Calculated properties

* C$_3$H$_{20}$Cl$_2$N$_2$O$_5$Pt (P$\bar{1}$): HSE06 computed band gap 3.75 eV
* CaCo2Zn9 (I41/amd): r2SCAN plasma frequency 2.69 eV, rms Fermi velocity 3.19 ×10⁵ m/s, resistivity times mean free path 23.8 ×10⁻¹⁶ Ω m², lowest plasma frequency 2.41 eV, highest plasma frequency 2.82 eV, resistivity times mean free path along best axis 21.7 ×10⁻¹⁶ Ω m²
* RbTcCl$_6$ (R$\bar{3}$m): r²SCAN+rVV10 resistivity times mean free path along worst axis 160 ×10⁻¹⁶ Ω m², spin polarisation of current 100 %
* LaNi$_3$PtB (P6/mmm): r2SCAN electrons per atom (filled shells, Pt 5d) 9.0, band centre from the Fermi level (filled shells, Pt 5d) -3.17 eV, electrons per atom (filled shells, B 2p) 2.7, band centre from the Fermi level (filled shells, B 2p) -4.30 eV
* K₂ThI₆ (P-31m): r²SCAN+SOC valence spin splitting 0.00 meV, valence spin splitting coefficient α 0.00 eV Å, conduction spin splitting 0.00 meV, conduction spin splitting coefficient α 0.00 eV Å
* Na$_4$CrSbO$_6$ (C2): r²SCAN+U elastic constant (C44) 48.5 GPa, elastic constant (C55) 51.8 GPa, elastic constant (C66) 86.2 GPa, elastic constant (C15) -1.8 GPa, elastic constant (C25) 6.5 GPa, elastic constant (C35) 2.7 GPa
* Ti$_4$PN$_3$ (P6$_3$/mmc): r2SCAN mean Bader basin volume (Ti) 8.2 Å³, mean Bader basin volume (P) 18.4 Å³, mean Bader basin volume (N) 11.6 Å³
* Na3Sn2ClF6 (R-3c): r2SCAN field gradient Vzz (F) 7.26 ×10²¹ V/m², field gradient's asymmetry (F) 0.15
* Na2Lu2B2TeO10 (P21/c): HSE06 computed least direct gap 5.08 eV, computed band gap with spin-orbit coupling 5.02 eV, computed least direct gap with spin-orbit coupling 5.08 eV
* Sn(SO$_4$)$_2$ (P2$_1$/c): r2SCAN electrons per atom (filled shells, O 2p) 4.9, band centre from the valence band top (filled shells, O 2p) -2.85 eV
* LaTiO$_3$ (R$\bar{3}$c): r²SCAN+U shear modulus 68.6 GPa, Young's modulus 182 GPa, Poisson ratio 0.33, density 6.22 g/cm³, hydrostatic bulk modulus 176 GPa, universal anisotropy index 0.44
* Ti$_2$I$_3$Br (Pmn2$_1$): HSE06 computed band gap 2.49 eV
* La$_2$Ni$_5$Zn$_5$ (Pmmm): r2SCAN width of hyperbolic range 0.00 eV, mean interband ε2 from 800 to 2500 nm 37
* KTlCu$_2$Cl$_6$ (R$\bar{3}$): r²SCAN+rVV10 electron mass (in the ab plane) 0.27 m_e, electron mass (along c) 1.8 m_e
* Nb$_4$SnC$_2$As (P$\bar{6}$m2): r2SCAN (remark: metallic, and in good metals electrons carry most of the heat) bulk over shear modulus 2.00, longitudinal sound speed 6.22 km/s, transverse sound speed 3.41 km/s, mean sound speed 3.80 km/s, Debye temperature 457 K, minimum lattice thermal conductivity 1.2 W/(m K)
* KTc(PO$_4$)$_2$ (R$\bar{3}$): HSE06 computed least direct gap 1.69 eV